Simulation summary

| formula | system | method | remark | C_Q (e²qQ/h) of ⁷¹Ga [MHz] |
|---|---|---|---|---|
| InGaZnO4 (amorphous) | Ga atom (bonded to 4 O at 1.83 to 1.87 Å), pristine, quenched model 1 | LAK on r2SCAN geometries | such values missed their lab check; a learned potential made the glass | -7.3 |